Calculated properties

Task: estimate the DD-r2SCANH with spin-orbit coupling result for Rb2Pb2Ge2O7 (P-3m1).
Answer: E_g^dir − E_g (DD-r2SCANH) 0.25 eV

Q: What does DD-r2SCANH with spin-orbit coupling give for tin hexathiohypodiphosphate (Sn2P2S6) (No. 148)?
A: The E_g^dir − E_g (DD-r2SCANH) is 0.25 eV.

Q: What does DD-r2SCANH with spin-orbit coupling give for hexagonal GaInO3?
A: The E_g^dir − E_g (DD-r2SCANH) is 0.23 eV.

Q: What does DD-r2SCANH with spin-orbit coupling give for orthorhombic lanthanum dititanate (No. 36)?
A: The E_g^dir − E_g (DD-r2SCANH) is 0.15 eV.